Computed values

Crystal; Space group; Method; Average electron effective mass [m_0]
RbZn₄AsP₂; R3̄m; r2SCAN; 0.31
LiZnPS₄; I4̄; r²SCAN+rVV10; 1.20
zircon-type LuPO₄; I4₁/amd; r2SCAN; 0.48
InSb₂S₄Cl; P2₁/m; r²SCAN+rVV10; 0.57
CsSnBr₃; R3̄c; r²SCAN+rVV10; 0.33
CaFeO₂; P4̄m2; r²SCAN+rVV10; 0.34
CaAlTaO5; C2/c; r2SCAN; 1.24
Zn₂P₂Se₆; P3̄1c; r2SCAN; 0.21
BaAg₂S₂; I4₁/amd; r2SCAN; 0.55
AgHgScI₆; P312; r²SCAN+rVV10; 0.86
Tl2SeO3; C2; r²SCAN+rVV10; 1.92
ordered ZnSe₀.₂S₀.₈; Imm2; r2SCAN; 0.19
Tl₃ReO₅; I4mm; r2SCAN; 1.64
Li5PaO5; C2/m; r2SCAN; 3.31
Rb₂PbHgBr₆; Fm3̄m; r²SCAN+rVV10; 0.23
Rb3Au3Sb2; R-3m; r²SCAN+rVV10; 0.31